When InAlO₃ (indium aluminum oxide) (Pm3̄m) is calculated with GGA-PBEsol, the formation energy is -1.95 eV/atom.